DFT results

## cubic Nb6PtAg (space group Pm-3, cubic)
r2SCAN results
imaginary part of the dielectric constant due to interband transitions at 0.5 eV: 120
imaginary part of the dielectric constant due to interband transitions at 0.75 eV: 90
imaginary part of the dielectric constant due to interband transitions at 1 eV: 62
imaginary part of the dielectric constant due to interband transitions at 1.25 eV: 54
imaginary part of the dielectric constant due to interband transitions at 1.5 eV: 48
imaginary part of the dielectric constant due to interband transitions at 2 eV: 31

## orthorhombic Ba3Mg9Ag2 (space group Immm, orthorhombic)
r2SCAN results
imaginary part of the dielectric constant due to interband transitions at 3 eV: 5.7
imaginary part of the dielectric constant due to interband transitions at 5 eV: 2.3